DFT results

According to HSE06+D3, Sb10Se3 in R-3m has a volume of 27.4 Å³ per atom.